First-principles data

formula	space group	case	theory	result
MgCuAl2	Cmcm	(010) surface, 4.6 Å film	PET-OMat-S (machine-learned potential)	surface energy 0.96 J/m²
TiTaAl4	Amm2	-	PBEsol	density of states within about 0.2 eV of the Fermi level 0.424 states/eV per atom
Ni2PdSb4(001)	#12	15.9 Å film	PET-OMat-S (machine-learned potential)	surface energy 0.44 J/m²
GaAlN2	-	(11-20) surface slab, about 8 Å thick, with Sc for the outermost Al	PBEsol	computed smallest direct gap 2.097 eV